Computed values

* Ti4Ru6Bi2SbAs in #8, -2% biaxial strain in the (001) plane: DFT-PBEsol E_strained − E_unstrained 13.48 meV/atom, mean biaxial stress (tension positive) -6.410 GPa
* Sc2CuAl3 in #156: DFT-HSE06 computed bandgap 0.0 eV